Ga₆N₄PAs [P3m1, trigonal] was studied in r²SCAN, where its heat of formation equals -0.31 eV atom⁻¹.
Ga3Al2P3Sb2 [R3m] was studied in AM05 (remark: doubtful: it includes the strain energy of another functional's geometry), where its heat of formation equals -0.24 eV atom⁻¹.
AlIn₃NP₃ [Cm, monoclinic] was studied in GGA-PBEsol, where its heat of formation equals -0.24 eV atom⁻¹.
Ta₃NbRh₄ [I4/mmm, tetragonal] was studied in r²SCAN+rVV10 (remark: doubtful: it includes the strain energy of another functional's geometry), where its heat of formation equals -0.49 eV atom⁻¹.
Ru₅Cu [P6̄2m, hexagonal] was studied in PET-MAD-S 1.6 (machine-learned potential), where its heat of formation equals 0.11 eV atom⁻¹.
Within GGA-PBEsol, CaMg2Cu3 [P4/mmm] is found to have a heat of formation of -0.02 eV atom⁻¹.
Within mBEEF, Na₂TiF₆ [P3̄1m, trigonal] is found to have a heat of formation of -3.44 eV atom⁻¹.
CuHg₂AlS₄ [I4̄2m, tetragonal] was studied in PET-OMAD-S (machine-learned potential), where its heat of formation equals -0.50 eV atom⁻¹.
Within MACE-MPA-0 (machine-learned potential), MgInZr₈Ag₂ [I4/mmm, tetragonal] is found to have a heat of formation of -0.13 eV atom⁻¹.
Within r²SCAN, LaTeF [P6̄m2, hexagonal] is found to have a heat of formation of -3.09 eV atom⁻¹.
Within HSE, In2AlP2As [P-3m1] (remark: doubtful: it includes the strain energy of another functional's geometry) is found to have a heat of formation of -0.13 eV atom⁻¹.
Within r²SCAN, Ca₂MgCrO₆ [I4/m, tetragonal] is found to have a heat of formation of -2.58 eV atom⁻¹.